Simulation summary

| Compound | Symmetry | System | Theory | Work function [eV] |
|---|---|---|---|---|
| ZnCuMg | Imma | (103) facet | r²SCAN | 4.1 |
| HoErB8 | Cmmm | (021) surface | r²SCAN+rVV10 | 3.3 |